Compound & Space group & System & Functional & Remark & Result \\
\hline
N1 O2 Ti1 Y1 & No. 24 & neutral titanium vacancy (VTi), 40-atom cell & DFT-PBEsol & - & M$_{tot}$ per cell 2 μ_B; maximum local spin moment 0.293 μ_B \\
scheelite calcium tungstate & - & substitutional yttrium impurity at the calcium site (YCa), 25% Y & optB88-vdW & - & M$_{tot}$ per cell 1 μ_B; maximum local spin moment 0.282 μ_B \\
Cl2 F2 Pd1 Rb2 & No. 25 & neutral native chlorine interstitial (Cl$_\text{i}$), 28-atom cell & DFT (LDA) & - & M$_{tot}$ per cell 0.999 μ_B; maximum local spin moment 0.304 μ_B \\
I1 O6 Rb1 Sr2 & No. 148 & substitutional selenium impurity at the iodine site (SeI), 1 in 4 & DFT-r2SCAN & - & M$_{tot}$ per cell 1 μ_B; maximum local spin moment 0.158 μ_B \\
NiRe2O8 & P-3m1 & neutral O vacancy (1-fold site), 33-atom cell & DFT-r2SCAN & - & M$_{tot}$ per cell 6 μ_B; maximum local spin moment 1.697 μ_B \\
Cu2CdSiS4 & Pmn21 & As substituting for Si, 1 in 4 & r²SCAN+rVV10 & - & M$_{tot}$ per cell 0.995 μ_B; maximum local spin moment 0.136 μ_B \\
alpha-zinc orthovanadate & - & substitutional titanium impurity at the zinc site (Ti$_\text{Zn}$) (site 2 of 2), 1 in 6 & LDA+U & - & M$_{tot}$ per cell 2 μ_B; maximum local spin moment 0.870 μ_B \\
B1 lead telluride & - & substitutional molybdenum impurity at the lead site (MoPb), 1 in 16 & optB88-vdW+U & doubtful: the moment doesn't fit the electron count, so bands are partly filled on this k-mesh & M$_{tot}$ per cell 3.799 μ_B; maximum local spin moment 2.878 μ_B \\
anatase TiO2 & I41/amd & H substituting for O, 12.5% H & TM & doubtful: the moment doesn't fit the electron count, so bands are partly filled on this k-mesh & M$_{tot}$ per cell 0.588 μ_B; maximum local spin moment 0.240 μ_B \\
Ag2 Ba1 F2 Sr1 Te2 & No. 99 & substitutional bismuth impurity at the tellurium site (BiTe) (site 2 of 2), 1 in 8 & DFT-r2SCAN & doubtful & M$_{tot}$ per cell 0.333 μ_B; maximum local spin moment 0.087 μ_B \\
In1 Mg2 N4 Sb1 & No. 31 & substitutional gold impurity at the magnesium site (AuMg), 1 in 8 & DFT-r2SCAN & - & M$_{tot}$ per cell 1 μ_B; maximum local spin moment 0.278 μ_B \\
K2Cr2O7 & C2/c & neutral O vacancy (site 4 of 4), 44-atom cell & TM & doubtful: the run may have ended in a false, metastable or unconverged electronic or spin state & M$_{tot}$ per cell 0.000 μ_B; maximum local spin moment 0.060 μ_B \\
Fe2 Hf1 O6 Pb1 & No. 38 & neutral oxygen vacancy (VO) (next to 2 Fe and 1 Hf), 30-atom cell & DFT-PBEsol & not the ground state & M$_{tot}$ per cell 28 μ_B; maximum local spin moment 3.650 μ_B \\
In4 S3 Se3 & No. 8 & neutral indium vacancy (VIn) (site 3 of 4), 30-atom cell & DFT-r2SCAN & - & M$_{tot}$ per cell 1 μ_B; maximum local spin moment 0.381 μ_B \\
B2 Mn1 O6 Sr1 & No. 148 & neutral native manganese interstitial (Mn$_\text{i}$), 40-atom cell & DFT-PBEsol & - & M$_{tot}$ per cell 19 μ_B; maximum local spin moment 3.927 μ_B \\
Ru2Co2PtAl5 & P4mm & neutral Co vacancy (14-fold site), 40-atom cell & DFT-PBEsol & doubtful & M$_{tot}$ per cell 0.845 μ_B; maximum local spin moment 0.422 μ_B \\
N4 V1 Zr3 & No. 166 & substitutional titanium impurity at the vanadium site (Ti$_\text{V}$), 1 in 4 & DFT-PBEsol & doubtful & M$_{tot}$ per cell 0.753 μ_B; maximum local spin moment 0.232 μ_B \\
Mg3 S5 Se3 Zn5 & No. 6 & substitutional copper impurity at the zinc site (CuZn) (site 4 of 5), 1 in 10 & DFT-r2SCAN & doubtful: the moment doesn't fit the electron count, so bands are partly filled on this k-mesh & M$_{tot}$ per cell 0.778 μ_B; maximum local spin moment 0.282 μ_B \\
Al1 C1 Ce3 & No. 221 & substitutional zinc impurity at the aluminum site (ZnAl), 1 in 8 & DFT-HSE06 & doubtful & M$_{tot}$ per cell 23.85 μ_B \\
Cu2 Ge1 Mn1 S4 & No. 121 & substitutional mercury impurity at the copper site (HgCu), 1 in 8 & r²SCAN+rVV10 & - & M$_{tot}$ per cell 19.02 μ_B; maximum local spin moment 4.231 μ_B \\
I4 Ra1 & No. 2 & substitutional sulfur impurity at the iodine site (SI) (site 2 of 4), 1 in 24 & DFT-r2SCAN & - & M$_{tot}$ per cell 1 μ_B; maximum local spin moment 0.315 μ_B \\
wurtzite zinc selenide & - & substitutional tantalum impurity at the zinc site (TaZn), 4.17% Ta & vdW-DF2 & doubtful: the moment doesn't fit the electron count, so bands are partly filled on this k-mesh & M$_{tot}$ per cell 2 μ_B; maximum local spin moment 1.159 μ_B \\
S4 Si1 Sr2 & No. 11 & substitutional iodine impurity at the sulfur site (IS) (site 2 of 3), 1 in 16 & DFT-PBEsol & - & M$_{tot}$ per cell 1 μ_B; maximum local spin moment 0.201 μ_B \\
LaNiBi & F-43m & neutral Bi vacancy, 24-atom cell & DFT (LDA) & doubtful & M$_{tot}$ per cell 0.362 μ_B; maximum local spin moment 0.041 μ_B \\
Ca2NiN2 & I4/mmm & Pd substituting for Ni, 1 in 6 & r²SCAN+rVV10 & doubtful & M$_{tot}$ per cell 0.000 μ_B \\
coesite (silica) & No. 15 & substitutional hydrogen impurity at the oxygen site (HO) (site 2 of 5), 1 in 16 & WC & - & M$_{tot}$ per cell 1 μ_B; maximum local spin moment 0.210 μ_B \\
LiLa2FeO6 & R-3 & Cd substituting for Fe, 1 in 4 & PBEsol+U & not the ground state & M$_{tot}$ per cell 10 μ_B; maximum local spin moment 3.021 μ_B \\
Nb1 O5 Ta1 & No. 10 & substitutional chlorine impurity at the oxygen site (ClO) (site 4 of 6), 1 in 20 & DFT-PBEsol & - & M$_{tot}$ per cell 1 μ_B; maximum local spin moment 0.216 μ_B \\
As1 Li1 Mn1 O5 & No. 2 & neutral arsenic on the manganese site (AsMn) (site 1 of 2), 32-atom cell & WC & - & M$_{tot}$ per cell 4 μ_B; maximum local spin moment 3.015 μ_B \\
MgCdZn6S8 & P-42m & neutral Zn vacancy (site 2 of 3), 32-atom cell & SOGGA & doubtful: the moment doesn't fit the electron count, so bands are partly filled on this k-mesh & M$_{tot}$ per cell 0.840 μ_B; maximum local spin moment 0.140 μ_B \\
RbSbS2 & P-1 & As substituting for S (site 3 of 4), 1 in 16 & PBEsol+D3(BJ) & - & M$_{tot}$ per cell 1 μ_B; maximum local spin moment 0.242 μ_B \\
La1 Mg1 N1 O1 & No. 26 & neutral nitrogen vacancy (VN), 32-atom cell & DFT-r2SCAN & - & M$_{tot}$ per cell 1 μ_B; maximum local spin moment 0.040 μ_B \\